{"formula": "LaZnPO(100) surface", "sg": "No. 129", "case": "film thickness 8.0 Å", "xc": "HSE06", "surface energy [J/m2]": 0.9}